DFT results

## ordered In$_{0.2}$Ga$_{0.4}$Al$_{0.4}$As (Imm2), (0 1 0) face, 8.1 Å thick film
LDA results
electron affinity χ: 4.35 eV

## pseudobrookite-type MgTi$_2$O$_5$, (0 0 1) face, 5.1 Å thick film
PBE results
electron affinity χ: 3.26 eV